* clean (111) surface of copper, reaction Ru(EtCp)2 → Ru(EtCp)* + EtCp* (Ru(EtCp)2 = bis(ethylcyclopentadienyl)ruthenium) at a full inhibitor layer of benzenethiol (bound by PhSH → C6H5S* + ½ H2; 5.4 per nm²), 1.48 nm² cell, gas at 10 Pa: transition-state theory on rev-vdW-DF2//r2SCAN+rVV10 (remark: not checked against measurements; a surface atom is drawn up, over an unknown barrier; from a constrained structure, not a true saddle; with estimated vibrations) Ea(from adsorbed state, 250 °C) in the Arrhenius rate law 3.68 eV, log10 of the surface reaction rate constant relative to the adsorbed state, k in s⁻¹, T = 250 °C -21.6, log10 γ (γ = reaction probability per collision) at 250 °C -35.4
* 3C-SiC in F-43m, Sc on C's site, charge +3, Sc relaxed off the site, like an interstitial beside a vacancy: r2SCAN + T-matrix (remark: not checked against measurements; the defect's scattering is probably a little low; a weak resonance can come from the cell's size; rough, as an atom is too loosely held to be harmonic) resonant frequency of phonon–defect scattering 1.6 THz
* AlN, vacancy on the aluminum sublattice, charge -1, spin 1, about Cs symmetry, nucleus: Al with 4 N at 1.87 to 1.93 Å, 1.87 Å from the atom with the most spin, mean of 2 alike: r2SCAN on HSE06 geometries (remark: the isotropic part lacks core polarization) ²⁷Al Fermi contact coupling A_iso -13.4 MHz, ²⁷Al anisotropic hyperfine constant b (A∥ = a + 2b) 0.35 MHz
* gas-phase dissociative electron attachment e⁻ + SnMe3(O2CH) → SnMe3⁻ + O2CH: B2GP-PLYP-D3(BJ)//ωB97X-D3(BJ) (remark: not checked against measurements) 0 K thermochemical limit for the reaction 2.87 eV
* tetragonal-phase (P4mm) BaTiO3(001) with SrO-terminated SrRuO3(001) top and bottom contacts shorted together, 17 cation planes thick, ending in TiO2, at -2.2% biaxial strain, cubic perovskite SrRuO3 strained to fit the film, abrupt single-domain model, planes counted from the interface that the polarization points away from: r2SCAN+rVV10 (remark: not checked against measurements) out-of-plane polar displacement of cations relative to anions in cation layer 13 0.16 Å, out-of-plane polar displacement of cations relative to anions in cation layer 14 0.14 Å, out-of-plane polar displacement of cations relative to anions in cation layer 15 0.16 Å, out-of-plane polar displacement of cations relative to anions in cation layer 16 0.14 Å, out-of-plane polar displacement of cations relative to anions in cation layer 17 0.12 Å
* HCl + Al(OH)2(OAl(OH)2(H2O))(H2O) = AlCl(OH)2(H2O) + Al(OH)3(H2O) (aqueous, left to right), undissociated molecules at 1 mol/L in pure water, no explicit solvent: LC-ωPBE-D3(BJ)/SMD//B3LYP-D4 (remark: checked against only a few measurements) ΔrG(25 °C) 1.3 kJ mol⁻¹
* monoclinic HfO2, scandium-on-hafnium substitution, charge -1, no free-carrier scattering, 1e20 defects/cm³: HSE06 (partly with r2SCAN force constants) + T-matrix and Boltzmann transport (remark: the same calculation in r2SCAN missed its lab check on dopants that give free carriers; the defect's scattering is probably a little low; the host's anharmonic force constants fit less well than usual) defect contribution to the mean phonon scattering rate at 1.5 THz 0.73 ns⁻¹, defect contribution to the mean phonon scattering rate at 2 THz 2.2 ns⁻¹, defect contribution to the mean phonon scattering rate at 3 THz 14 ns⁻¹, defect contribution to the mean phonon scattering rate at 4 THz 42 ns⁻¹, defect contribution to the mean phonon scattering rate at 6 THz 52 ns⁻¹, defect contribution to the mean phonon scattering rate at 8 THz 46 ns⁻¹
* (10-10)-plane 180° domain wall of wz-GaN, the zigzag inversion boundary IDB*, at +1% biaxial strain across the polar axis: DFT-PBEsol (remark: not checked against measurements) domain wall formation energy per unit area 300.5 mJ/m², domain-wall motion barrier per unit wall area 491.0 mJ/m², polarisation change across the domain wall 260.1 μC cm⁻²
* carbon as an impurity at the Σ = 11 (113) symmetrical tilt boundary about [1-10] in b.c.c. molybdenum, interstitial, 3.04 solute atoms per nm²: PBEsol + Landauer transport (remark: the same calculation in r2SCAN missed its lab check on pure metals' clean boundaries; may not be converged) impurity-induced excess boundary resistance (resistance × area) 0.062 fΩ m², RA product 0.878 fΩ m², mean electron reflection probability 52.5 %, ballistic Landauer conductance per unit area 0.5976 ×10¹⁵ S/m²
* amorphous In-Ga-O with In:Ga = 1:2, O atom (neighbours Ga at 1.84 Å (which has 5 O), Ga at 1.87 Å (5 O), In at 2.19 Å (6 O); H at 2.29 Å; 2.29 Å from the defect) at interstitial H (charge 0; as H on metal; nearest metals Ga at 2.0 Å, Ga at 2.7 Å, Ga at 2.8 Å, Ga at 3.0 Å and Ga at 3.1 Å): LAK on r2SCAN geometries (remark: a learned potential made the glass; this form is never the stable one in HSE06) oxygen-17 isotropic hyperfine coupling (HFC) -23.4 MHz, ¹⁷O hyperfine tensor eigenvalue closest to zero -14.2 MHz, principal ¹⁷O hyperfine coupling constant of intermediate magnitude -14.5 MHz, ¹⁷O HFC tensor principal value of greatest magnitude -41.5 MHz
* hcp Ru(10-10) with one adsorbed N atom per cell, cut with its top layer 0.78 Å above the next, 92 Å² surface cell: DFT (r2SCAN) (remark: not checked against measurements) k∥-conserving fraction of electron reflection 0.64, probability of electron reflection into another band 0.56
* the gas-phase dissociation C2F5COF → CF2CFO + CF3, parent molecule: pentafluoropropionyl fluoride: ωB97M-V//ωB97X-D3(BJ) (remark: not checked against measurements) BDE at 0 K 3.61 eV
* gas-phase reaction Al(N(CH3)2)2(MeCp) → Al(cyclo[C(CH2)CHCHCHCH])(N(CH3)2) + HN(CH3)2: transition-state theory on CCSD(T)//PBE0-D3(BJ) with Lindemann falloff (remark: the same calculation in ωB97M-V missed its lab check on main-group rates; the saddle lies below the separated products) common logarithm of an upper bound to k in s⁻¹ at 300 °C, N2 bath gas at 100 Pa -1.6
* ZnInGaO4 in #160, iron-on-gallium substitution, ordered model, neutral, 5 unpaired electrons, 1e20 defects/cm³, averaged over directions: HSE06 (partly with r2SCAN force constants) + T-matrix and Boltzmann transport (remark: the same calculation in r2SCAN missed its lab check; leaves out scattering by the defect's spin or reorientation; the real, disordered material conducts heat much less well) κ_lat at room temperature with the defects modeled as pure mass disorder 25.3 W/(m·K), lattice thermal conductivity at room temperature with defect scattering from force-constant changes only 25.2 W/(m·K)
* chlorinated α-Al2O3(0001), with 5.1 terminal Cl and 5.1 bridging OH per nm², surface Al atom (bonded to 6 O; 3.6 Å below the surface's top heavy atom; one of 14 alike): HSE06 ΔSCF on r2SCAN+rVV10 geometries (remark: its lab check passed, but had no case like this) binding energy offset of the aluminum 2p3/2 photoemission peak from the substrate's own peak -0.27 eV
* gas-phase reaction MoF5(NMe2) → MoF5 + NMe2: ωB97M-V//PBE0-D3(BJ) (remark: not checked against measurements; unsure, as CCSD(T) disagrees) bond dissociation enthalpy at 298 K 179.8 kJ mol⁻¹, reaction Gibbs free energy at 298 K and 1 bar 122 kJ mol⁻¹, reaction Gibbs free energy at 500 K and 1 bar 81 kJ mol⁻¹, reaction Gibbs free energy at 700 K and 1 bar 42 kJ mol⁻¹
* gas-phase ligand exchange between MoCl4 and Si2H6 to form MoHCl3 and SiH3SiH2Cl: r2SCAN-D4//ωB97X-D3(BJ) (remark: not checked against measurements) ΔH‡(298 K) relative to separated reactants on the triplet surface 87.7 kJ mol⁻¹
* near-interface N vacancy in SiO2/Si3N4, 0.7 Å into the amorphous Si3N4 from interface 1, at a site bonded to 3 Si: HISS (remark: one site in one model; a metastable level in HSE06; the defect moves or rebonds away from this site; the same calculation in HSE06 missed its lab check) ε(+1/0) − E_VBM, a-Si3N4 4.15 eV
* ZnO, antimony-on-zinc substitution, charge +3, no free-carrier scattering, 1e20 defects/cm³: PBEsol (partly with r2SCAN force constants) + T-matrix and Boltzmann transport (remark: the same calculation in r2SCAN missed its lab check on dopants that give free carriers; the defect's scattering is probably a little low; the change in the bonds probably reaches beyond the atoms calculated) κL (⊥ c, 300 K) 23.1 W/(m·K), phonon thermal conductivity parallel to the c-axis at room temperature 21.7 W/(m·K)
* Heusler Rh2CuSn in Fm-3m: DFT (r2SCAN) (remark: not checked against measurements) ρ₀λ figure of merit in the constant-mean-free-path approximation 13.5 ×10⁻¹⁶ Ω m²
* gaseous SiPhCl3⁺, doublet, cation of: trichloro(phenyl)silane: ωB97X-D3(BJ) Hirshfeld charge of the silicon atom 0.37 e, Hirshfeld charge on the phenyl ligand 0.76 e, q_Hirshfeld per Cl atom -0.03 e, Hirshfeld spin density on Si 0.01, Hirshfeld spin population on the phenyl ligand 0.97, Hirshfeld atomic spin population of each Cl 0.00
* amorphous In-Zn-O with In:Zn = 1:1, O atom (bonded to 4 In at 2.10 to 2.26 Å), defect-free, quenched sample 4: HSE06 on r2SCAN geometries (remark: such values missed their lab check; a learned potential made the glass) ¹⁷O quadrupolar coupling constant C_Q 2.73 MHz
* diamond cubic Si in Fd-3m, Mg on Si's site, charge 0, spin 1, about C3v symmetry, nucleus: Si with 4 Si at 2.35 to 2.36 Å, 5.81 Å from the atom with the most spin, mean of 6 alike: DD-PBE0 on HSE06 geometries site spin magnetisation (Voronoi-cell integration) 0.016 electrons
* H-covered Si0.5Ge0.5(001)-2×1, strained to the lattice of Si (−2.0%), reaction BH3(g) + H* → BH2* + H2(g) (exchange with a surface group; the two bonds swap partners) at a surface Si atom, 2.36 nm² cell: rev-vdW-DF2//r2SCAN+rVV10 (remark: not checked against measurements; one random arrangement of the alloy; other bonds change too) activation energy from an intermediate 0.61 eV, ΔETS with reactants at infinite separation as reference -0.17 eV, reverse activation energy from the adsorbed products 0.05 eV, overall activation energy, largest rise from any state to a later one, with desorption included 0.61 eV